DFT results

With WC, we obtain for a (100) slab of tetragonal MnSnGe (space group P4/nmm) (10.8 Å film) (remark: not the ground state; doubtful: it includes the strain energy of another functional's geometry) a surface formation energy of 0.9 J m-2.

Calculations on a (100) slab of theta-aluminum(III) oxide (11.6 Å film) with hybrid DFT (HSE06) yield a calculated energy band gap of 6.0 eV. Measurements on bulk Al2O3 (θ, C2/m) find a band gap of 7.4 eV.

Calculations on monoclinic SnGeTeSe (space group Cm) with DFT (r2SCAN) yield a density ρ of 5.824 g/cm3, a mean distance to the closest neighbouring atom of 2.753 Å, a unit cell dimension a of 14.21 Å, a lattice parameter b of 4.204 Å, a c-axis lattice parameter of 7.791 Å and an angle β between the conventional lattice vectors a and c of 102.7 °.

With DFT (r2SCAN), we obtain for γ-titanium monoaluminide (space group P4/mmm) a ρ_0 × λ (∥ c) of 10.73 10⁻¹⁶ Ω m² and a ΔH_mix from the Fm-3m end members Al and Ti of -488.1 meV per atom.